First-principles data

PBEsol gives ordered Mg2.5Zn0.5Ag2 (P4/mmm, tetragonal) an E_f of -0.21 eV atom⁻¹.

r²SCAN gives YbAgBi (P63mc) (remark: doubtful) an E_f of -0.60 eV atom⁻¹.

PBEsol gives ordered In0.2Al0.8As0.4Sb0.6 (R3m, rhombohedral) an E_f of -0.18 eV atom⁻¹.

PBEsol predicts that Sn2In6Mg (P-3m1, trigonal) has an E_f of -0.01 eV atom⁻¹.

LDA gives chalcopyrite CuBSe2 (I-42d, tetragonal) an E_f of -0.08 eV atom⁻¹.

PBEsol predicts that SnFe2PbO6 (Pmn21, orthorhombic) (remark: not the ground state) has an E_f of -1.24 eV atom⁻¹.

SevenNet-l3i5 (machine-learned potential) gives Sn2Sr6O (P-3m1, trigonal) an E_f of -0.97 eV atom⁻¹.

PET-OMat-S (machine-learned potential) gives ordered CuBSTe0.5Se0.5 (C2, monoclinic) an E_f of -0.12 eV atom⁻¹.